Calculated properties

Calculations on orthorhombic Ba$_{2}$CuF$_{6}$ in Cmce with r2SCAN+U yield an opposite-spin valence band edge below the VBM of 0.23 eV and a CBM offset between the two spin channels of 3.08 eV.
Calculations on tetragonal BaZr$_{2}$Bi$_{2}$ in I4/mmm with r2SCAN+rVV10 yield a G of 25.0 GPa, an E of 64.3 GPa, a lateral contraction ratio ν of 0.29, a theoretical density of 7.85 g cm⁻³, a bulk modulus of 49.7 GPa and an A^U of 0.32.
Calculations on YMgPd4Al2 in R-3m with r²SCAN yield a density of states at the Fermi level of 0.41 per eV per atom.
Calculations on monoclinic C$_{11}$H$_{10}$BrNO$_{2}$ in P2$_{1}$ with r2SCAN+rVV10 yield an enthalpy of formation of -0.21 eV atom⁻¹.
With r²SCAN, we obtain for trigonal KCaBe$_{2}$(BO$_{3}$)$_{2}$F in P$\bar{3}$1c a B/G of 1.99, a longitudinal wave velocity of 8.15 km/s, a transverse speed of sound of 4.48 km/s, an average sound speed v$_{avg}$ of 4.99 km/s, a Θ$_{D}$ of 673 K and a theoretical minimum κ$_{L}$ of 2.0 W/mK.
Calculations on orthorhombic As$_{3}$P in Pmm2 with r²SCAN yield a reflectivity at 450 nm of 59 %, a reflectivity at 550 nm of 57 %, a reflectivity at 633 nm of 56 % and a reflectivity at 650 nm of 56 %.
With r²SCAN, we obtain for Mn2FeNiN in P4/mmm a volume dependence of the magnetic moment, ∂ln m/∂ln V of 0.48 and a bulk modulus of 169 GPa.
With r²SCAN, we obtain for monoclinic Li$_{6}$NBr$_{3}$ in P2$_{1}$/c an electron effective mass along a direction 13° from [100] of 0.40 m_0 and an effective electron mass m*$_{e}$ (⊥ to that direction) of 0.37 m_0.
With r2SCAN+U, we obtain for Cr(BF4)F in C2/c an opposite-spin valence band edge below the VBM of 4.81 eV and a CBM offset between the two spin channels of 1.61 eV.
With r2SCAN+rVV10, we obtain for tetragonal Fr$_{2}$InBr$_{5}$ in I4mm a conduction-band effective mass parallel to the ab plane of 0.45 m_0 and an electron effective mass along the c axis of 0.65 m_0.
With r²SCAN, we obtain for tetragonal TbAgCr$_{2}$O$_{8}$ in I$\bar{4}$m2 a splitting of the top two valence bands of 0.34 eV.
With r²SCAN, we obtain for tetragonal WCoNi$_{2}$ in I$\bar{4}$m2 a theoretical electronic band gap E$_{g}$ with SOC included of 0.00 eV.